Calculated properties

B1 PbS, lithium incorporated on the lead sublattice (Li(Pb)) by r2SCAN+rVV10 with HSE06 band edges + a hydrogenic model with r2SCAN's band mass (remark: spin-orbit coupling matters here, and is left out; this method missed its lab check) => (-1/0) CTL above the VBM 0.00 eV, (-1/0) CTL below the CBM 0.80 eV
α-quartz GeO2 (P3121), F on O's site, net spin 1 μB at charge 0 and 0 μB at charge -1, in a metastable form at charge 0 by DD-r2SCAN (remark: one charge is never the lowest (negative U); it has rearranged away from the named sites) => (-1/0) CTL above the VBM 5.12 eV, (-1/0) CTL below the CBM 2.70 eV